DFT results

Formula & System & Theory & Bond length from Sn to the ligand's alcohol O [Å] & Bond length from Sn to the ligand's carboxyl O [Å] & Shortest bond length from Sn to hydroxide [Å] & Longest bond length from Sn to hydroxide [Å] \\
\hline
[Sn(C$_6$H$_5$O$_7$)(OH)$_3$]²⁻ in aqueous solution & octahedral, singlet, ligand bound by 1 alcohol O and 2 carboxyl O, protonated at carboxyl O; ligand, in any protonation state: citrate & B3LYP-D4/C-PCM with no outer waters & 2.082 & 2.178 & 2.034 & 2.044 \\